Calculated properties

crystal, space group, system, theory, remark, result
zincblende GeSi, -, "Be(Ge), ordered structure, -2 charge state, electron-phonon scattering neglected", PBEsol (partly with r²SCAN force constants) + T-matrix and Boltzmann transport, "the same calculation in r2SCAN missed its lab check on dopants that give free carriers; from a small supercell, whose images affect the defect strongly; the real, disordered material conducts heat much less well", lattice thermal conductivity at 300 K for a defect concentration of 1 × 10¹⁷ cm⁻³ 109 W/m·K; κL at 300 K with 1 × 10¹⁸ defects/cm³ 108 W/m·K; phonon thermal conductivity at 300 K and a defect density of 1 × 10¹⁹ cm⁻³ 101 W/m·K; 300 K lattice thermal conductivity at a defect density of 1E20 cm-3 69.2 W/m·K; κ_lat(300 K) at a defect concentration of 1×10²¹ cm⁻³ 27.1 W/m·K
zinc-blende GaP, F-43m, "vacancy on P's site, charge +1, no free-carrier scattering, 1e20 defects/cm³", r²SCAN + T-matrix and Boltzmann transport, "this method missed its lab check on dopants that give free carriers; the defect's scattering is probably a little low; a lower structure may have been missed; this charge state may not be the stable one; rough, as an atom is too loosely held to be harmonic", lattice thermal conductivity κL at 300 K for a boundary mean free path of 20 nm 5.80 W/m·K; lattice thermal conductivity κL at 300 K for a boundary mean free path of 100 nm 10.6 W/m·K; lattice thermal conductivity κL at 300 K for a boundary mean free path of 1000 nm 14.7 W/m·K
α-gallium oxide, -, "F(O), +1 charge state, excluding phonon scattering by free carriers, isotropic average", PBEsol (partly with r²SCAN force constants) + T-matrix and Boltzmann transport, the same calculation in r2SCAN missed its lab check on dopants that give free carriers; the defect's scattering is probably a little low, lattice thermal conductivity at 300 K for a defect concentration of 1 × 10¹⁷ cm⁻³ 15.3 W/m·K; κL at 300 K with 1 × 10¹⁸ defects/cm³ 15.2 W/m·K; phonon thermal conductivity at 300 K and a defect density of 1 × 10¹⁹ cm⁻³ 15.2 W/m·K; 300 K lattice thermal conductivity at a defect density of 1E20 cm-3 14.8 W/m·K; κ_lat(300 K) at a defect concentration of 1×10²¹ cm⁻³ 12.1 W/m·K
zinc-blende AlP, F-43m, "O on P's site, charge +1, O relaxed off the site, no free-carrier scattering, 1e20 defects/cm³", r²SCAN + T-matrix and Boltzmann transport, this method missed its lab check on dopants that give free carriers, lattice thermal conductivity at 300 K with defect scattering from the mass difference only 94.6 W/m·K
MgO, Fm-3m, "Sr on Mg's site, neutral, 1e20 defects/cm³", PBEsol (partly with r²SCAN force constants) + T-matrix and Boltzmann transport, the same calculation in r2SCAN missed its lab check, lattice thermal conductivity κL at 300 K for a boundary mean free path of 20 nm 16.2 W/m·K; lattice thermal conductivity κL at 300 K for a boundary mean free path of 100 nm 24.3 W/m·K; lattice thermal conductivity κL at 300 K for a boundary mean free path of 1000 nm 31.7 W/m·K
wurtzite AlN, P63mc, "interstitial Fe, neutral, 2 unpaired electrons, 1e20 defects/cm³, averaged over directions", HSE06 (partly with r²SCAN force constants) + T-matrix and Boltzmann transport, the same calculation in r2SCAN missed its lab check; leaves out scattering by the defect's spin or reorientation, lattice thermal conductivity κL at 300 K for a boundary mean free path of 20 nm 27.4 W/m·K; lattice thermal conductivity κL at 300 K for a boundary mean free path of 100 nm 54.4 W/m·K; lattice thermal conductivity κL at 300 K for a boundary mean free path of 1000 nm 87.9 W/m·K
4H-silicon carbide, -, "Mn(Si), 1×10²⁰ defects per cm³ on Si k sites of the 4H polytype, -2 charge state, 5 unpaired electrons each, excluding scattering by free carriers, orientationally averaged", PBEsol (partly with r²SCAN force constants) + T-matrix and Boltzmann transport, the same calculation in r2SCAN missed its lab check on dopants that give free carriers; the defect's scattering is probably a little low; leaves out scattering by the defect's spin or reorientation, lattice thermal conductivity κL at 300 K for a boundary mean free path of 20 nm 24.0 W/m·K; lattice thermal conductivity κL at 300 K for a boundary mean free path of 100 nm 50.2 W/m·K; lattice thermal conductivity κL at 300 K for a boundary mean free path of 1000 nm 93.1 W/m·K
gallium nitride (GaN), -, "Na(Ga), N_defect = 1e20 cm^-3, charge state -2, free-carrier scattering omitted", HSE06 (partly with r²SCAN force constants) + T-matrix and Boltzmann transport, the same calculation in r2SCAN missed its lab check on dopants that give free carriers; the defect's scattering is probably a little low, lattice thermal conductivity perpendicular to the c axis at 300 K 138 W/m·K; κph(300 K) along c 130 W/m·K